compound, symmetry, case, functional, remark, smallest-magnitude principal value of the ⁸⁹Y hyperfine tensor [MHz], intermediate-magnitude principal component of A(⁸⁹Y) [MHz], ⁸⁹Y hyperfine A-tensor eigenvalue of largest magnitude [MHz]
cubic Y2O3, "Ia-3, No. 206", "O monovacancy, charge -1, spin 1/2, about C1 symmetry, nucleus: Y with 5 O at 2.28 to 2.30 Å, 4.0 Å from the atom with the most spin", hybrid DFT (HSE06), "hardly checked against measurements for such a metal; the orbital term is left out, and may be large; the isotropic part lacks core polarization", -46.5, -48.8, -55.2